* N3≡Ga• dangling bond near the Si3N4/GaN polar-face interfaces, 0.6 Å into the GaN from interface 1, the Ga face, (0001), of GaN against Si3N4, total charge 0, reaction: among the atoms of Ga-H + HF, a step that breaks Ga-H, Ga-F, Si-F and N-H and forms Ga-F and H-H: RPBE (remark: one path at one site in one model; a more direct path may be much lower; not checked against measurements) forward barrier 1.45 eV, reverse barrier 1.10 eV
* monoclinic HfO2 [P21/c], Si on Hf's site next to a vacancy of Hf, charge -3, spin 1/2, about C1 symmetry, nucleus: O with 2 Hf at 2.11 to 2.21 Å, with the most spin: DD-PBE0 on HSE06 geometries isotropic ¹⁷O hyperfine coupling a -40.5 MHz, axial ¹⁷O hyperfine coupling b (A∥ = a + 2b) -129 MHz, quadrupole coupling eQVzz/h of ¹⁷O -15.2 MHz, net spin on the atom (in its Voronoi cell) 0.881 electrons
* [In(H2O)6]^3+ + C2H3N4^- <=> [In(C2H4N4)(OH)(H2O)4]^2+ + H2O (aqueous), ligand, in any protonation state: 3-amino-1,2,4-triazole: ωB97M-V/SMD//B3LYP-D4 with 12 explicit outer waters plus a DLPNO-CCSD(T) correction found without them (remark: the same calculation in ωB97M-V/SMD missed its lab check; the method's mean absolute error on like measurements is 2.3 log units) log10 of the binding constant at 25 °C 11.4
* wurtzite AlN [P63mc], Y on Al's site, charge 0, atom: N with 4 Al at 1.92 to 1.95 Å and 1 Y at 2.92 Å, 2.9 Å from the defect: r2SCAN ΔSCF (remark: such values missed their lab check) core-level N 1s binding-energy shift (relative to the perfect crystal) 0.31 eV, initial-state part of the N 1s shift (relative to the perfect crystal) 0.46 eV, final-state (screening) part of the N 1s shift (relative to the perfect crystal) -0.15 eV
* gas-phase dissociative ionization e⁻ + AlBr3(NCMe) → AlBr2(NCMe)⁺ + Br + 2 e⁻, NCMe: acetonitrile: PBE0-D3(BJ)//ωB97X-D3(BJ) (remark: not checked against measurements) thermochemical threshold energy at 0 K 10.16 eV
* Cu [Fm-3m], constant hydrostatic P = −2 GPa, (111)[11-2] shear, other σ_ij relaxed, stress and strain referenced to the state under P alone: r²SCAN volume change (at 13.1% shear strain) 0.3 %, volume change (at 14% shear strain) 0.3 %, volume change (at 15.8% shear strain) 0.3 %, volume change (at 17.5% shear strain) 0.4 %
* m-ZrO2(-111) hydroxylated with 4.5 bridging OH nm⁻², HfI4 adsorbed, at a gas pressure of 10 Pa, in a 1.33 nm² simulation cell: transition-state theory on r2SCAN+rVV10 (remark: not checked against measurements; includes a rearrangement of the surface) log10 of the equilibrium fractional coverage by the intact molecule, ignoring reactions (250 °C) 0.0
* non-crystalline TiO2 with 4.1 surface OH groups per square nanometer, reaction O-H* + RuCp2 → O-Ru(C5H5)* + CpH (RuCp2 = bis(cyclopentadienyl)ruthenium), at a gas pressure of 10 Pa, in a 1.46 nm² simulation cell: transition-state theory on optB88-vdW//r2SCAN+rVV10 (remark: r2SCAN+rVV10 missed its lab check on sticking probabilities; one patch of a glass that a learned potential made) Arrhenius activation energy of the reaction from the adsorbed state (250 °C) 1.44 eV, log10 of the rate constant of the reaction from the adsorbed state in s⁻¹ (250 °C) -2.3, log10 of the reverse rate constant in s⁻¹ (250 °C) 12.5, log10 of the reaction probability per collision (250 °C) -8.3
* In2O3 in the Ia-3 structure with 3.12% substitution of In by Ti (9.5×10²⁰ cm⁻³), neutral dopant in a periodic supercell, site coordinated by 6 O, undoped r2SCAN lattice parameters, site symmetry 2, without SOC: r²SCAN (remark: not checked against measurements; another form is close in energy, and other methods may prefer it) dopant scattering potential for electrons (rms matrix element times cell volume, between states 0.62 Å⁻¹ apart and 1.21 eV from the band edge) 47 eV Å³
* Ir thermal ALD on Ir(111) with Ir(C2H4)2(acac) as precursor and H2O as co-reactant, doses: 10 Pa for 2 s then 100 Pa for 10 s, with 5 s purges, acac: acetylacetonate: a mean-field microkinetic model on rev-vdW-DF2 (worse than guessing on published processes) (remark: this model missed its lab check; the model has no sink for the precursor's carbon, so any that stays limits growth; no growth of Ir, with solid C favoured; that may be false, as this functional puts deposition too far uphill; not yet steady) net Ir growth per cycle (100 °C) 0.019 atoms/nm²
* *RhH(CO)2 + *H → *Rh(CO)2 + *H2 on the mixed Al/Rh-terminated RhAl(110) surface: harmonic transition-state theory on r2SCAN+rVV10//rev-vdW-DF2 (remark: the same calculation in rev-vdW-DF2 missed its lab check on barriers) log10 of the forward rate constant in s⁻¹ (200 °C, per site at unit coverages) -9.7, log10 of the forward rate constant in s⁻¹ (300 °C, per site at unit coverages) -5.4, log10 of the forward rate constant in s⁻¹ (400 °C, per site at unit coverages) -2.3, log10 of the backward rate constant in s⁻¹ (300 °C, per site at unit coverages) -5.2
* C40 NbSi2, monocrystalline, zero surface specularity, mean over crystallographic orientations: r2SCAN with spin–orbit coupling + a Boltzmann size-effect model (remark: not checked against measurements; its bulk resistivity comes from a calculation that missed its lab check) thin-film resistivity at 295 K (5 nm thick) 55.4 μΩ cm, thin-film resistivity at 295 K (10 nm thick) 44.6 μΩ cm, thin-film resistivity at 295 K (20 nm thick) 38.9 μΩ cm, thin-film resistivity at 295 K (50 nm thick) 35.6 μΩ cm
* InP [P63mc], prismatic stacking fault on (11-20), with a shift of 1/2[1-101]: LDA on r2SCAN geometries (remark: not checked against measurements) fault energy 407 mJ/m²
* Be-doped tetragonal (P42/nmc) ZrO2 with Be on 3.12% of cation sites and compensating vacancies on 1.56% of O sites, stress-free, Zr31BeO63 SQS supercell, one configuration: PBEsol (remark: not checked against measurements; the cell is held, and may deform if free) mean optical permittivity 5.47
* bare Mo(110), TaCl5 adsorbed on a full inhibitor layer of aniline (bound by aniline → C6H6N* + ½ H2; 2.6 per nm²), 1.54 nm² cell, gas at 10 Pa: transition-state theory on optB88-vdW//r2SCAN+rVV10 (remark: not checked against measurements; with estimated vibrations) log10 of the equilibrium fractional coverage by the intact molecule, ignoring reactions (400 °C) -6.9
* amorphous HfOF2, reaction Hf* + F* + SiCl4(g) → HfCl* + SiFCl3(g) at a top Hf atom (originally bonded to 6 F), 1.39 nm² cell: HSE06-D3(BJ)//r2SCAN+rVV10 (remark: not checked against measurements; one site of one small amorphous model) reaction energy of the ligand's uptake -0.27 eV
* O-precovered Ru(0001) (0.25 ML, hcp sites, 2×2), N atom (bonded to H, C and N) of intact adsorbed benzotriazole, coverage = 0.99/nm2: r2SCAN ΔSCF on r2SCAN+rVV10 geometries (remark: its lab check passed, but had no case like this) core-level N 1s binding energy (from the Fermi level, calibrated to one measured line) 400.51 eV
* amorphous InGaZnO4 quenched at 3 K/ps, O atom (bonded to 1 In, 1 Ga and 1 Zn; 3.29 Å from the defect) at an O vacancy (charge 0; the missing O was bonded to 2 In, 1 Ga and 1 Zn; nearest metals Zn at 1.5 Å, In at 1.9 Å, Ga at 2.1 Å, In at 3.0 Å and Ga at 3.6 Å): LAK on r2SCAN geometries (remark: such values missed their lab check; a learned potential made the glass; includes a lasting rearrangement of the glass) quadrupole coupling C_Q of ¹⁷O 4.61 MHz
* vacancy of Se in free-standing monolayer WSe2 (2H) under 2% biaxial compression: HSE06 (remark: not checked against measurements) formation energy when neutral (from solid Se) 2.47 eV, formation energy when neutral (W-rich) 1.52 eV, formation energy when neutral (Se-rich) 2.47 eV
* bixbyite Y2O3, Ba on the Y site (BaY), lattice site of multiplicity 8 and Wyckoff letter a, bonded to 6 O, bond lengths averaging 2.28 Å: DD-RSH-CAM distance from the Ba atom to its nearest neighbour, O (charge +1) 2.47 Å, displacement of the Ba atom from the lattice site (charge +1) 0.10 Å, distance from the Ba atom to its nearest neighbour, O (charge 0) 2.49 Å, displacement of the Ba atom from the lattice site (charge 0) 0.06 Å, distance from the Ba atom to its nearest neighbour, O (charge -1) 2.57 Å, displacement of the Ba atom from the lattice site (charge -1) 0.00 Å
* F⁻ attack on Si(OH)3-C(SiH3)3 (a cluster representing SiC or SiCO) with Si–C cleavage in water, microsolvated by 3 extra waters, 1 mol/L etchant, associative route: PBE0-D3(BJ)/SMD//B3LYP-D4 (remark: this method missed its lab check) Gibbs energy of the reactant complex relative to the separated reactants (25 °C) 2.1 kJ/mol, Gibbs energy of the first transition state relative to the separated reactants (Si-F forms, 25 °C) 53.4 kJ/mol, Gibbs energy of the intermediate relative to the separated reactants (adduct, 25 °C) 45.3 kJ/mol, Gibbs energy of the second transition state relative to the separated reactants (Si-C breaks and H transfer, 25 °C) 78.0 kJ/mol, Gibbs energy of the product complex relative to the separated reactants (25 °C) -42.9 kJ/mol
* non-crystalline SiO2 with 4.1 surface OH groups per square nanometer, reaction acetone → C3H6O* (in which the surface's O-Si bond parts), in-plane cell area 1.45 nm²: HSE06-D3(BJ)//r2SCAN+rVV10 (remark: not checked against measurements; one patch of a glass that a learned potential made; the slab has a lower form) reaction energy (from the separated reactants to the adsorbed products) -1.28 eV
* Co segregant at the O-terminated Cu(111)/SiO2(0001) coincidence interface (SiO2 as α-quartz), most compressed Cu site, solute density 1/0.66 nm⁻², coincidence cell 4:1, twist 0°, ε(SiO2) = 2.8%, 2.8%: r²SCAN (remark: not checked against measurements; an idealized interface, with no sites tried inside the SiO2) segregation energy from a substitutional site in bulk Cu (negative if bound) -0.05 eV
* gas-phase reaction Al(CH2CHCH2)(CH3)2 → Al(CH2CHCH)(CH3) + CH4: CCSD(T)//PBE0-D3(BJ) (remark: not checked against measurements) reaction enthalpy at 298 K 82.9 kJ/mol
* uncovered TiN(100) vs. amorphous Si3N4 functionalized with NH2 at 4.3/nm² and NH at 4.3/nm², initial uptake of (2,4-dimethylpentadienyl)(ethylcyclopentadienyl)ruthenium after the inhibitor trimethoxy(propyl)silane (100 Pa; a layer with a one-molecule gap in each cell wherever it stays), at 10 Pa precursor: transition-state theory on r2SCAN+rVV10 (no better than guessing on published processes) (remark: this method missed its lab check on sticking probabilities; first steps on ideal surfaces, not a film's selectivity; one patch of a glass that a learned potential made; the limits are for a further step that takes 1 s or no time; the slab has a lower form; this approach missed its lab check on selectivity) lower limit of log10 of the uptake rate on TiN(100) over that on Si3N4 (250 °C) 7.8, lower limit of log10 of the uptake rate on TiN(100) over that on Si3N4 (350 °C) 3.8, upper limit of log10 of the uptake rate on TiN(100) over that on Si3N4 (250 °C) 10.3, upper limit of log10 of the uptake rate on TiN(100) over that on Si3N4 (350 °C) 7.6
* layered hexagonal AlN doped with 41.7 cat% Lu, held flat, stress-free, Al28Lu20N48 SQS supercell, one configuration: r2SCAN+rVV10 (remark: not checked against measurements) energy relative to the wurtzite phase 127.6 meV per formula unit
* Ag_5 on H-terminated Si(100)-(2×1), one H per dimer atom, lowest-lying isomer found, unreacted with the support: rev-vdW-DF2 (remark: the same calculation in r2SCAN+rVV10 missed its lab check) binding energy per atom against isolated adatoms (positive if bound) 0.60 eV, energy per atom relative to the bulk metal 1.17 eV, binding energy per atom against free atoms (positive if bound) 1.60 eV, energy to split into adsorbed clusters of 3 and 2 atoms 0.93 eV
* amorphous In-Ga-Zn oxide (In:Ga:Zn = 2:1:2), Ga atom (bonded to 6 O; 3.96 Å from the defect) at an O vacancy (charge 0; the missing O was bonded to 1 In and 2 Ga; nearest metals Ga at 1.2 Å, In at 1.9 Å, Ga at 2.1 Å, Ga at 3.3 Å and Zn at 3.4 Å): HSE06 on r2SCAN geometries (remark: such values missed their lab check; a learned potential made the glass; it may ionize in a larger cell) quadrupole coupling C_Q of ⁷¹Ga 12.7 MHz
* gas-phase dissociative ionization e⁻ + Ru(CO)2(CNMe) → Ru(CO)2⁺ + CNMe + 2 e⁻, CNMe: methyl isocyanide: PBE0-D3(BJ)//ωB97X-D3(BJ) (remark: not checked against measurements) thermochemical threshold energy at 0 K 9.41 eV
* Cl-covered Si(001)-2×1, strained by +1.5% in its plane, reaction Sn (second layer) + Si (top layer) → Sn (top layer) + Si (second layer) (direct exchange between the top two layers; the two bonded atoms swap places directly, with no adatom or vacancy to help), in-plane supercell area 2.44 nm²: HSE06-D3(BJ)//r2SCAN+rVV10 (remark: not checked against measurements) reaction energy 0.08 eV
* GaP, O on the P site (OP), most stable geometry for each charge state: HSE06 (remark: not checked against measurements) relaxation volume (charge 0) -12.7 Å³, slope of the formation energy with tensile biaxial strain in the (001) plane (charge 0) 79 meV/%, slope of the formation energy with tensile strain under uniaxial stress along [110] (charge 0, minimum over orientations) 2 meV/%, slope of the formation energy with tensile strain under uniaxial stress along [110] (charge 0, maximum over orientations) 75 meV/%
* Li adatom on free-standing O-doped 1H-TaS2 monolayer (one upper-face S replaced by O): RPBE on rev-vdW-DF2 geometries (remark: not checked against measurements) barrier to pass through the sheet from where it lands (from above) 3.80 eV, barrier to pass through the sheet from where it lands (from below) 3.71 eV